Crystal  Space group  Functional  Optical index n  Linear birefringence
TiCa2Si3O10  P-1, triclinic  r²SCAN, of the electrons alone, at long wavelengths  1.882  0.082